## the gas-phase ligand exchange RuHF4 + SiH4 → RuH2F3 + SiH3F
PBE0-D3(BJ)//ωB97X-D3(BJ) results
remark: not checked against measurements; spin-contaminated
ΔH‡ (298 K, doublet path, vs. separated reactants): 97.2 kJ mol⁻¹

## ligand-exchange pathway from AlH(CH₃)₂ + SnCl₄ to AlH(CH₃)Cl + Sn(CH₃)Cl₃ in the gas phase
ωB97M-V//ωB97X-D3(BJ) results
remark: not checked against measurements
singlet TS enthalpy relative to isolated reactants (T = 298 K): -5.3 kJ mol⁻¹

## the gas-phase silylation Ga(CH3)3 + Si2Cl6 → Ga(SiCl3)(CH3)2 + SiCl3CH3
PW6B95-D3(BJ)//ωB97X-D3(BJ) results
remark: not checked against measurements
singlet TS enthalpy relative to isolated reactants (T = 298 K): 95.9 kJ mol⁻¹

## Hf(OH)₃Cl + H₂O → Hf(OH)₄ + HCl (gas-phase protonolysis)
PBE0-D3(BJ)//ωB97X-D3(BJ) results
remark: the same calculation in ωB97M-V missed its lab check on activation energies; the saddle lies below the separated products
singlet TS enthalpy relative to isolated reactants (T = 298 K): 17.2 kJ mol⁻¹

## ligand-exchange pathway from RuOF₄ + SiH(CH₃)₃ to RuH(O)F₃ + SiF(CH₃)₃ in the gas phase
ωB97M-V//ωB97X-D3(BJ) results
remark: not checked against measurements; a lower saddle may exist
singlet TS enthalpy relative to isolated reactants (T = 298 K): 18.2 kJ mol⁻¹

## gas-phase protolysis NbCp(CO)4 + HI → NbI(CO)4 + CpH
r2SCAN-D4//ωB97X-D3(BJ) results
remark: the same calculation in ωB97M-V missed its lab check on activation energies
singlet TS enthalpy relative to isolated reactants (T = 298 K): 106.5 kJ mol⁻¹

## vapor-phase conversion of Ti(CH₃)Cl₃ to Ti((CH₃)₃CNH)Cl₃ by protonolysis with (CH₃)₃CNH₂ (byproduct CH₄)
ωB97M-V//ωB97X-D3(BJ) results
remark: this method missed its lab check on activation energies
singlet TS enthalpy relative to isolated reactants (T = 298 K): 70.8 kJ mol⁻¹

## vapor-phase oxidative addition (OA) step CoCl₂ + CH₃OH → CoH(CH₃O)Cl₂
CCSD(T)//ωB97X-D3(BJ) results
remark: the same calculation in ωB97M-V missed its lab check on activation energies; a large T1 diagnostic; its basis overbinds saddles with such heavy atoms, so the barrier is probably too low
ΔH‡ (298 K, doublet path, vs. separated reactants): 204.8 kJ mol⁻¹